First-principles data

Crystal	Symmetry	Case	Theory	Theoretical Eg [eV]
monoclinic SnNbS4	C2/m	+2.4% biaxial strain in the (100) plane	PBE+D3(BJ)	0.0
Ru6Ir	P-3m1	at 3 GPa	DFT-LDA	0.0